First-principles data

r²SCAN predicts that La4Ni2InB6 (R-3m) has an average QTAIM charge of La of 1.16 e, an average QTAIM charge of Ni of -0.24 e, an average QTAIM charge of In of -1.39 e and an average QTAIM charge of B of -0.46 e. r²SCAN gives the Sr-La-Sn compound SrLaSn6 (R-3m) an average QTAIM charge of Sr of 1.32 e, an average QTAIM charge of La of 1.38 e and an average QTAIM charge of Sn of -0.45 e. r²SCAN predicts that Ca3BCNBr2 (Pnma) has an average QTAIM charge of Ca of 1.51 e, an average QTAIM charge of B of 1.86 e, an average QTAIM charge of C of -2.57 e, an average QTAIM charge of N of -2.18 e and an average QTAIM charge of Br of -0.82 e. r²SCAN predicts that the Mg-Ag-Zn compound Mg4AgZn2 (R-3m) has an average QTAIM charge of Mg of 1.46 e, an average QTAIM charge of Ag of -1.69 e and an average QTAIM charge of Zn of -2.08 e. r²SCAN+rVV10 gives CoTiTe2 (cobalt titanium telluride) (Cmce) an average QTAIM charge of Co of -0.25 e, an average QTAIM charge of Ti of 1.38 e and an average QTAIM charge of Te of -0.57 e. r²SCAN gives Rh3Bi2As2 (P21/c) an average QTAIM charge of Rh of -0.34 e, an average QTAIM charge of Bi of 0.48 e and an average QTAIM charge of As of 0.03 e. r²SCAN gives Li2TlRhF6 (lithium thallium rhodium fluoride) (C2/c) an average QTAIM charge of Li of 0.92 e, an average QTAIM charge of Tl of 0.88 e, an average QTAIM charge of Rh of 1.67 e and an average QTAIM charge of F of -0.73 e. r²SCAN gives Eu2CmTaO6 (P21/c) an average QTAIM charge of Eu of 1.62 e, a mean net Bader charge per curium atom of 2.04 e, an average QTAIM charge of Ta of 2.96 e and an average QTAIM charge of O of -1.37 e. r²SCAN+U gives LiMnFeF6 (lithium manganese iron fluoride) (P321) an average QTAIM charge of Li of 0.92 e, an average QTAIM charge of Mn of 1.70 e, an average QTAIM charge of Fe of 2.13 e and an average QTAIM charge of F of -0.79 e. r²SCAN+rVV10 gives Cs2AmCl4 (cesium americium chloride) (I4/mmm) an average QTAIM charge of Cs of 0.88 e, an average QTAIM charge of Am of 1.54 e and an average QTAIM charge of Cl of -0.82 e. r²SCAN predicts that GaSb3(PO4)6 (R3) has an average QTAIM charge of Ga of 2.19 e, an average QTAIM charge of Sb of 3.29 e, an average QTAIM charge of P of 3.91 e and an average QTAIM charge of O of -1.48 e. r²SCAN predicts that Sr2Pd6BiP (strontium palladium bismuth phosphide) (Pmmn) has an average QTAIM charge of Sr of 1.44 e, an average QTAIM charge of Pd of -0.44 e, an average QTAIM charge of Bi of -0.12 e and an average QTAIM charge of P of -0.11 e. r²SCAN predicts that AgSb3S5 (C2/m) has an average QTAIM charge of Ag of 0.49 e, an average QTAIM charge of Sb of 1.27 e and an average QTAIM charge of S of -0.86 e. r²SCAN+U gives Co2Mn3Cr3O16 (cobalt manganese chromium oxide) (Cm) an average QTAIM charge of Co of 1.63 e, an average QTAIM charge of Mn of 1.99 e, an average QTAIM charge of Cr of 2.07 e and an average QTAIM charge of O of -0.97 e. r²SCAN predicts that double perovskite Ba2LuIrO6 has an average QTAIM charge of Ba of 1.58 e, an average QTAIM charge of Lu of 2.16 e, an average QTAIM charge of Ir of 2.04 e and an average QTAIM charge of O of -1.23 e. r²SCAN predicts that Ag2TiF7 (silver titanium fluoride) (C2/c) has an average QTAIM charge of Ag of 1.11 e, an average QTAIM charge of Ti of 2.52 e and an average QTAIM charge of F of -0.68 e. r²SCAN+rVV10 predicts that KAlGeSe3 (P21/m) has an average QTAIM charge of K of 0.81 e, an average QTAIM charge of Al of 2.23 e, an average QTAIM charge of Ge of 0.56 e and an average QTAIM charge of Se of -1.20 e. r²SCAN predicts that the V-Cr-Ni compound VCr2Ni9 (P4/mmm) has an average QTAIM charge of V of 1.16 e, an average QTAIM charge of Cr of 0.84 e and an average QTAIM charge of Ni of -0.31 e. r²SCAN predicts that Pd3Ag3Au2 (Immm) has an average QTAIM charge of Pd of -0.09 e, an average QTAIM charge of Ag of 0.17 e and an average QTAIM charge of Au of -0.12 e. r²SCAN+rVV10 predicts that K2Pb2Te2S (C2/m) has an average QTAIM charge of K of 0.81 e, an average QTAIM charge of Pb of 0.73 e, an average QTAIM charge of Te of -0.92 e and an average QTAIM charge of S of -1.22 e. r²SCAN predicts that V5Te4 (vanadium telluride) (C2/m) has an average QTAIM charge of V of 0.76 e and an average QTAIM charge of Te of -0.95 e. r²SCAN predicts that the La-Ni-Ag compound La3NiAg (C2/m) has an average QTAIM charge of La of 0.87 e, an average QTAIM charge of Ni of -1.21 e and an average QTAIM charge of Ag of -1.35 e. r²SCAN+rVV10 predicts that TlLaSnBr6 (thallium lanthanum tin bromide) (P-31c) has an average QTAIM charge of Tl of 0.73 e, an average QTAIM charge of La of 2.01 e, an average QTAIM charge of Sn of 1.21 e and an average QTAIM charge of Br of -0.66 e. r²SCAN gives Ta2V4C3As3 (C2/c) an average QTAIM charge of Ta of 1.71 e, an average QTAIM charge of V of 1.33 e, an average QTAIM charge of C of -1.87 e and an average QTAIM charge of As of -1.03 e.